We ran r2SCAN+rVV10 on amorphous Si78Mg22 oxynitride with 78% N (remark: a learned potential made the glass) and found that its Cahill-Pohl minimum thermal conductivity at 300 K is 1.5 W/(m K), its Cahill-Pohl minimum thermal conductivity at high temperature is 2.2 W/(m K), its longitudinal speed of sound is 9.12 km/s and its transverse speed of sound is 5.29 km/s.

When a-Nb19.1Ga10La3.2O67.6 is calculated with r2SCAN with HSE06's shift (remark: a learned potential made the glass), the calculated Tauc gap is 4.415 eV and the refractive index at 633 nm is 2.046.

We ran r2SCAN+rVV10 on a-Al33Ba8.8O58.2 (remark: a learned potential made the glass) and found that its harmonic heat capacity (500 K) is 0.699 J/(g K) and its harmonic heat capacity (600 K) is 0.732 J/(g K).

When a-B2O3 is calculated with r2SCAN+rVV10 (remark: a learned potential made the glass), the harmonic heat capacity (500 K) is 1.24 J/(g K) and the harmonic heat capacity (600 K) is 1.36 J/(g K).

We ran HSE06 on an Al_La center in a-LaAlO3 (mean value for the sites sampled) (remark: this method missed its lab check; a learned potential made the glass; only 3 of 6 sites gave a value) and found that its vertical level above valence band (charge -1 to 0) is 2.80 eV and its vertical level below conduction band (charge -1 to 0) is 2.47 eV.

When Cr on Ti's site in amorphous TiO2 (mean over sites, Fermi level at the valence band's top, against bcc Cr and ω-Ti) is calculated with r2SCAN (remark: the same calculation in HSE06 failed its lab check; a learned potential made the glass), the formation energy (charge +2) is 1.59 eV, the formation energy (charge +1) is 2.55 eV, the formation energy (charge 0) is 3.85 eV, the formation energy (charge -1) is 5.50 eV and the formation energy (charge -2) is 8.40 eV.

We ran r2SCAN+rVV10 on a-GeAsSbSe (atomic ratio Ge:As:Sb:Se = 12:17:27:44) (remark: a learned potential made the glass) and found that its density is 5.00 g/cm³.

We ran r2SCAN+rVV10 on amorphous Sb21Ag15Te56Se8 (remark: a learned potential made the glass; this method failed its lab check; its conductivities tend to be low) and found that its Allen-Feldman thermal conductivity (600 K) is 0.175 W/(m K).

We ran r2SCAN+rVV10 on amorphous Ag20Ge19Si11S50 (remark: a learned potential made the glass; its conductivities tend to be high) and found that its Cahill-Pohl minimum thermal conductivity at 300 K is 0.49 W/(m K), its Cahill-Pohl minimum thermal conductivity at high temperature is 0.51 W/(m K), its longitudinal speed of sound is 3.60 km/s and its transverse speed of sound is 1.81 km/s.

When a-Si26.4Al8.3O65.3 is calculated with r2SCAN+rVV10 (remark: a learned potential made the glass; the cells have voids), the electronic dielectric constant is 2.18 and the static dielectric constant is 4.21.

When a Cu_i center in a-Ta2O5 is calculated with HSE06 (remark: this method missed its lab check; a learned potential made the glass), the standard deviation over sites of the vertical level above valence band (charge +3 to +2) is 0.23 eV, the standard deviation over sites of the vertical level above valence band (charge +2 to +1) is 0.25 eV and the standard deviation over sites of the vertical level above valence band (charge +1 to +2) is 0.48 eV.

When a-Si35.9Mg4.9O24.3N34.9 is calculated with r2SCAN+rVV10 (remark: a learned potential made the glass), the harmonic heat capacity (100 K) is 0.195 J/(g K), the harmonic heat capacity (150 K) is 0.351 J/(g K), the harmonic heat capacity (200 K) is 0.493 J/(g K), the harmonic heat capacity (250 K) is 0.615 J/(g K), the harmonic heat capacity (300 K) is 0.717 J/(g K) and the harmonic heat capacity (400 K) is 0.871 J/(g K).